L12 Pd3Sn (space group Pm-3m), -0.5% uniaxial strain along [111] by rev-vdW-DF2 => lowest optical phonon at the zone centre (negative if imaginary) 107.4 cm⁻¹
Ta3Nb4N7 (space group I4/mmm), -2% biaxial strain in the (001) plane by MACE-MPA-0 (machine-learned potential) => volume 10.9 Å³/atom
L12 Au3Li by SevenNet-l3i5 (machine-learned potential) => formation energy -0.36 eV/atom
AlGa5N6 (space group P3m1), -3.6% (10-10) biaxial strain, out-of-plane dimension fixed by GFN1-xTB (tight binding) => energy relative to the unstrained cell 26.78 meV/atom, mean in-plane stress, positive in tension -10.04 GPa
SnGe (space group P63mc) by PBEsol => density 5.576 g/cm³, mean distance to the nearest neighbour 2.642 Å, lattice constant a 4.309 Å, lattice constant c 7.088 Å, shortest distance from Sn to another atom 2.642 Å
CuBe3 (space group C2/m), (010) plane strained biaxially by -1% by LDA => lattice constant a 7.774 Å, lattice constant b 2.694 Å, lattice constant c 7.037 Å, density 4.514 g/cm³, mean distance to the nearest neighbour 2.187 Å, shortest distance from Cu to its first shell of neighbours 2.230 Å
AlCuTi (space group P3m1) by PET-OMat-S (machine-learned potential) => formation energy -0.09 eV/atom
BP (space group P6_3/mmc) by GFN1-xTB (tight binding) => elastic constant C44 2.49 GPa, Poisson's ratio (Hill average) 0.282; vs experimental value: BP (F-43m): Poisson's ratio = 0.19